Calculated properties

| crystal | symmetry | system | theory | strain energy [meV per atom] | average in-plane normal stress (+ tensile, − compressive) [GPa] |
|---|---|---|---|---|---|
| tetragonal Cd2HgS3 (cadmium mercury sulfide) | I-4m2 | under biaxial strain of -2% in the (001) plane | DFT-r2SCAN | 3.150 | -0.930 |